Computed values

| compound | symmetry | system | theory | result |
|---|---|---|---|---|
| Si$_4$C$_3$Ge | P-43m, No. 215 | +3% (001) biaxial strain | DFT-r2SCAN | density 3.490 g/cm^3; ⟨d$_{NN}$⟩ 2.018 Å; shortest bond length from Ge to its first coordination sphere 2.220 Å; first-shell Ge bond distance (max.) 2.220 Å; out-of-plane strain normal to (001) -2.076 % |
| W2Ru2CN | Imm2 | - | DFT-r2SCAN | density 13.79 g/cm^3; ⟨d$_{NN}$⟩ 2.051 Å; lattice parameter a 3.993 Å; lattice constant b 4.175 Å; cell length c 8.611 Å; mean distance between the tungsten site and the 3 closest atoms 2.099 Å |